First-principles data

formula  space group  case  method  remark  result
Pb4GeSeTe4  R3m  (11-20) surface, 4.4 Å film  PBEsol  -  electron affinity 3.74 eV
AgLiNa3Cl3Br2  Imm2, orthorhombic  -  PBEsol  -  bulk modulus 29 GPa
3C-SiC  F-43m, cubic  neutral C vacancy (V_C), 54-atom cell, Si-rich  PBE  -  formation energy 3.89 eV
CrSiTeS2  -  sheet  rSCAN  not the ground state  ionization energy 5.79 eV